| formula | method | remark | result |
|---|---|---|---|
| single Ru adatom on W(110) with 0.25 ML Mg substituted into the top layer | r2SCAN+rVV10 | the added element's arrangement is assumed | minimum adatom–W distance at the TS of the lowest-barrier hop 2.21 Å; vertical distance above the clean surface's outermost atom at the saddle of the minimum-barrier hop 1.24 Å; net atomic charge from Bader analysis at the saddle of the easiest hop -0.76 e; absolute Hirshfeld spin moment of the adatom at the saddle point of the easiest hop 0.67 μB |
| the reaction MoH2Cp2* → MoH2(cyclo[CCHCHCHCH])(Cp)* + H* on Si-terminated Mo5Si3(110) | rev-vdW-DF2 | the saddle has no imaginary mode on a rigid slab | C-H separation at the saddle point for the dissociating bond 1.30 Å; total net Bader charge of the adsorbed species in the TS geometry -0.36 e; ZPE correction to E_a,fwd -0.15 eV |